{"formula": "cubic SrTiO3", "sg": "Pm-3m", "case": "Ba on Sr's site", "xc": "DD-RSH-CAM", "remark": "this charge state isn't settled", "distance from the Ba atom to its nearest neighbour, O (charge +2) [Å]": 2.52, "displacement of the Ba atom from the lattice site (charge +2) [Å]": 0.10}